First-principles data

bare monoclinic HfO2(-111), reaction H2S → SH* + H* (dissociative adsorption), 1.31 nm² cell | r2SCAN+rVV10 (remark: charges from the smooth valence density) | Bader net charge of the atoms supplied by the gas, at the transition state: 0.00 e | adsorbed-product Bader charge summed over the atoms from the gas: 0.02 e